Calculated properties

Ga1 Mg3 in I4/mmm | LAK | density of states N(E) averaged over approximately EF ± 0.2 eV: 0.369 states/eV per atom | mean carrier speed at the Fermi energy: 10.67 10⁵ m/s
HfTiPd2W2 in Imm2, +2.25% uniaxial strain along [010] | SCAN | density of states N(E) averaged over approximately EF ± 0.2 eV: 1.061 states/eV per atom
SrAu2Sn2 in I4/mmm | rev-vdW-DF2 | density of states N(E) averaged over approximately EF ± 0.2 eV: 0.460 states/eV per atom
Co2PdNi2 in C2/m | HSE06 | density of states N(E) averaged over approximately EF ± 0.2 eV: 0.268 states/eV per atom | spin polarization near the Fermi level: -16.09 % | maximum spin magnetic moment on a single atom: 2.350 μB